D022 VPt3 (I4/mmm), (101) surface, ending in half a plane of V over Pt | DFT (r2SCAN) | γ_surf: 2.36 J m-2
cubic Cs2PoI6 (No. 225), (111) facet, top layer CsI3, then Po | r²SCAN+rVV10 | γ_surf: 0.13 J m-2
trigonal Fe2Co3Ge (No. 164), (0001) facet, top layer half a layer of Ge, then Co | DFT (r2SCAN) | γ_surf: 2.18 J m-2
LaAuZn3 (Cmcm), (110) surface, ending in Zn over 2 Zn | DFT (r2SCAN) | γ_surf: 1.01 J m-2